[GAM] MgZrCu4 (#216), neutral magnesium-on-zirconium antisite (MgZr), 24-atom supercell: DOS within ~0.4 eV of EF = 0.483 states/eV per atom
[DFT-PBEsol] TaRu3B (#221), neutral ruthenium-on-boron antisite (RuB), 40-atom supercell: DOS within ~0.4 eV of EF = 0.497 states/eV per atom
[DFT-HSE06] Ni4AuAgIn6 (#10), neutral gold-on-indium antisite (AuIn) (next to 1 Ag, 1 Au, 3 In and 4 Ni), 36-atom supercell: DOS within ~0.4 eV of EF = 0.370 states/eV per atom
[DFT-r2SCAN] BaW4O12 (#229), neutral oxygen vacancy (VO), 34-atom supercell: DOS within ~0.4 eV of EF = 0.245 states/eV per atom
[DFT-PBEsol] HfPd8Al2 (#71), neutral palladium vacancy (VPd) (next to 2 Al, 2 Hf and 8 Pd), 33-atom supercell: DOS within ~0.4 eV of EF = 0.337 states/eV per atom
[DFT-HSE06] Ta4V2C3 (#156), neutral carbon vacancy (Vac_C) (site 2 of 3), 36-atom supercell: DOS within ~0.4 eV of EF = 0.345 states/eV per atom
[DFT-HSE06] HfZrCN (#99), neutral zirconium-on-hafnium antisite (ZrHf) (next to 1 C and 5 N), 48-atom supercell: DOS within ~0.4 eV of EF = 0.196 states/eV per atom
[TM] VTa2NbC4 (R3m), neutral V vacancy, 32-atom cell: DOS within ~0.4 eV of EF = 0.344 states/eV per atom
[DFT-r2SCAN] La5Ni2Sb (Fmmm): DOS within ~0.4 eV of EF = 1.115 states/eV per atom
[DFT-PBEsol] MgLaCuZn (F-43m), neutral Cu-on-Mg antisite, 32-atom cell: DOS within ~0.4 eV of EF = 0.558 states/eV per atom
[OFR2] YAu4 (#12), cadmium substituting for gold (CdAu), substitution level 1/24: DOS within ~0.4 eV of EF = 0.264 states/eV per atom
[DFT (LDA)] Cu3In (#71): DOS within ~0.4 eV of EF = 0.267 states/eV per atom
[r2SCAN+SOC] PtNi2Sn4 (#166): DOS within ~0.4 eV of EF = 0.342 states/eV per atom
[rev-vdW-DF2] Au7InSn2Sb2 (#69), gallium substituting for gold (GaAu) (6-fold site), substitution level 1/14: DOS within ~0.4 eV of EF = 0.420 states/eV per atom
[DFT-HSE06] Mg12PtIn3 (#123), tin substituting for indium (SnIn) (site 2 of 2), substitution level 1/6: DOS within ~0.4 eV of EF = 0.356 states/eV per atom
[rev-vdW-DF2] Mg3Y4Ir (#123), neutral yttrium-on-iridium antisite (YIr), 32-atom supercell: DOS within ~0.4 eV of EF = 0.951 states/eV per atom